Simulation summary

Task: estimate the HISS result for a C dangling bond (backed by three Si) near the interface of SiO2 on the polar faces of 4H-SiC (model 3) (1.0 Å into the 4H-SiC from interface 2, the C face, (000-1), of 4H-SiC against SiO2) (remark: one site in one model; shallow levels aren't counted).
Answer: stable charge with the Fermi level at the VBM of 4H-SiC 0.00 e and stable charge with the Fermi level at the CBM of 4H-SiC -1 e